Cl/Si(100)-(2×1) (1 Cl per dimer atom) vs a-SiO2 (OH density 4.1 nm⁻²), initial uptake of SiH4 with no inhibitor, precursor at 10 Pa by transition-state theory on HSE06-D3(BJ)//r2SCAN+rVV10 (no better than guessing on published processes) (remark: r2SCAN+rVV10 missed its lab check on sticking probabilities; first steps on ideal surfaces, not a film's selectivity; one patch of a glass that a learned potential made; the limits are for a further step that takes 1 s or no time; the slab has a lower form; this approach missed its lab check on selectivity) → lower bound on log10 of the ratio of the uptake rate on Cl-terminated Si to that on SiO2 at 400 °C -8.1, lower bound on log10 of the ratio of the uptake rate on Cl-terminated Si to that on SiO2 at 500 °C -8.7, lower bound on log10 of the ratio of the uptake rate on Cl-terminated Si to that on SiO2 at 600 °C -9.2, log10 uptake rate ratio (Cl-terminated Si/SiO2, 400 °C, upper bound) -1.3, log10 uptake rate ratio (Cl-terminated Si/SiO2, 500 °C, upper bound) -1.0, log10 uptake rate ratio (Cl-terminated Si/SiO2, 600 °C, upper bound) -0.8